hybrid DFT (HSE06) run on Ni5Cu (P4/mmm), (110) surface, 3.5 Å film (remark: doubtful: it includes the strain energy of another functional's geometry) finished: γ_surf = 1.39 J m-2
DFT (r2SCAN) run on Ni-Ag-Sn compound Ni3Ag3Sn2 (R-3m, No. 166), (11-20)-oriented surface, 6.5 Å thick film finished: γ_surf = 1.08 J m-2
DFT (r2SCAN) run on Ba-Sr-Ca compound Ba3Sr2Ca (Cmmm, No. 65), (100)-oriented surface, 9.9 Å thick film finished: γ_surf = 0.37 J m-2
PET-OMAD-S (machine-learned potential) run on TaNb4Ga3 (I4/mcm), (101) surface, 6.8 Å film finished: γ_surf = 2.21 J m-2
MS-PBEl run on Mg-Ti-Au compound MgTiAu4 (Cmmm, No. 65), (010)-oriented surface, 4.3 Å thick film (remark: doubtful: it includes the strain energy of another functional's geometry) finished: γ_surf = 1.46 J m-2
HISS run on Sc-Ag-Zn-Ga compound Sc4Ag2ZnGa (R-3m, No. 166), (11-20)-oriented surface, 7.1 Å thick film (remark: doubtful: it includes the strain energy of another functional's geometry) finished: γ_surf = 1.38 J m-2
DFT (r2SCAN) run on Br2 Cl1 In1 Sr1 (010) (P2_1/m, No. 11), 11.8 Å thick film finished: γ_surf = 0.21 J m-2
r2SCAN+SOC run on ZrTaC (C2/m), (110) surface, 6.1 Å film finished: γ_surf = 2.88 J m-2
r2SCAN+rVV10 run on NaAgIn2Te4 (I-42m), (100) surface, 16.0 Å film finished: γ_surf = 0.63 J m-2
HSEsol run on Au-Cu compound Au5Cu (P-62m, No. 189), (10-10)-oriented surface, 17.0 Å thick film (remark: doubtful: it includes the strain energy of another functional's geometry) finished: γ_surf = 1.24 J m-2
r2SCAN+SOC run on Mg-Ag compound MgAg3 (P6_3/mmc, No. 194), (0001)-oriented surface, 4.7 Å thick film (remark: doubtful: it includes the strain energy of another functional's geometry) finished: γ_surf = 0.87 J m-2
rMS-RPBEl run on strontium ruthenium germanide SrRu2Ge2 (Fddd, No. 70), (010)-oriented surface, 7.8 Å thick film (remark: doubtful: it includes the strain energy of another functional's geometry) finished: γ_surf = 1.59 J m-2
PET-OMat-S (machine-learned potential) run on Zr6PdIn (I4/mmm), (100) surface, 4.4 Å film finished: γ_surf = 1.25 J m-2
DFT (PBEsol) run on indium tin selenide In2SnSe (I-42d, No. 122), (110)-oriented surface, 9.0 Å thick film finished: γ_surf = 0.39 J m-2
r2SCAN+SOC run on magnesium lead selenide MgPb4Se5 (C2/m, No. 12), (100)-oriented surface, 12.2 Å thick film (remark: doubtful: it includes the strain energy of another functional's geometry) finished: γ_surf = 0.32 J m-2
r2SCAN+SOC run on BaRh4Sn6 (I-42m), (001) surface, 4.8 Å film (remark: doubtful: it includes the strain energy of another functional's geometry) finished: γ_surf = 1.02 J m-2
WC run on SrAu6Ge (R-3m), (11-20) surface, 10.3 Å film (remark: doubtful: it includes the strain energy of another functional's geometry) finished: γ_surf = 1.09 J m-2
HSE12s+SOC run on niobium molybdenum oxide NbMoO4 (I-4m2, No. 119), (100)-oriented surface, 7.9 Å thick film (remark: doubtful: it includes the strain energy of another functional's geometry) finished: γ_surf = 1.27 J m-2
DFT (PBEsol) run on NbV4Fe5 (P4/mmm), (110) surface, 4.0 Å film (remark: doubtful) finished: γ_surf = 2.73 J m-2
DFT (LDA) run on Pb2FeBiO6 (C2/m), (010) surface, 5.7 Å film (remark: not the ground state; doubtful: it includes the strain energy of another functional's geometry) finished: γ_surf = 0.74 J m-2
r2SCAN+SOC run on Zr-Au-Cu compound ZrAuCu (I4mm, No. 107), (100)-oriented surface, 6.8 Å thick film (remark: doubtful: it includes the strain energy of another functional's geometry) finished: γ_surf = 1.94 J m-2
MEAM (force field) run on Cr-Co compound Cr3Co (Cmcm, No. 63), (001)-oriented surface, 8.0 Å thick film finished: γ_surf = 1.92 J m-2
WC run on LiYS2 (I41/amd), (110) surface, 9.5 Å film (remark: doubtful: it includes the strain energy of another functional's geometry) finished: γ_surf = 1.05 J m-2
hybrid DFT (HSE06) run on Pd-Zn-In compound Pd3ZnIn2 (P4/mmm, No. 123), (101)-oriented surface, 12.0 Å thick film (remark: doubtful: it includes the strain energy of another functional's geometry) finished: γ_surf = 1.31 J m-2